Simulation summary

At the r2SCAN+rVV10 level, ordered Ba₀.₅Sr₁.₅Pt [C2/m, monoclinic] shows a nearest neighbours (Sr–Pt) of 2.97 Å and a nearest neighbours (Ba–Pt) of 3.05 Å.

At the r2SCAN level, yttrium cobalt phosphide (Y₂CoP) [P2₁/m, monoclinic] shows a nearest neighbours (Co–P) of 2.42 Å and a nearest neighbours (Y–Co) of 2.84 Å.

According to r2SCAN, YAgGa intermetallic [P6̄2m, hexagonal] has a nearest neighbours (Ag–Ga) of 2.74 Å and a nearest neighbours (Y–Ga) of 3.01 Å.

According to r2SCAN+rVV10, rubidium sodium gallium chloride (RbNaGa₂Cl₈) [R3̄, rhombohedral] has a nearest neighbours (Ga–Cl) of 2.18 Å, a nearest neighbours (Na–Cl) of 2.79 Å and a nearest neighbours (Rb–Cl) of 3.54 Å.

According to r2SCAN+rVV10, lithium yttrium indium bromide (Li₂YInBr₆) [R3, rhombohedral] has a nearest neighbours (Li–Br) of 2.67 Å, a nearest neighbours (Y–Br) of 2.80 Å and a nearest neighbours (In–Br) of 3.13 Å.

According to r2SCAN+rVV10, rubidium yttrium uranium sulfide (Rb₂YUS₄) [P2/m, monoclinic] has a nearest neighbours (Y–S) of 2.77 Å, a nearest neighbours (U–S) of 2.82 Å and a nearest neighbours (Rb–S) of 3.29 Å.

At the r2SCAN level, ordered Zr₀.₅Ti₂.₅Zn₂ [P4/mmm, tetragonal] shows a nearest neighbours (Ti–Zn) of 2.70 Å and a nearest neighbours (Zr–Ti) of 3.02 Å.

According to r2SCAN+rVV10, rubidium protactinium telluride (RbPaTe₂) [R3̄m, rhombohedral] has a nearest neighbours (Pa–Te) of 3.15 Å and a nearest neighbours (Rb–Te) of 3.59 Å.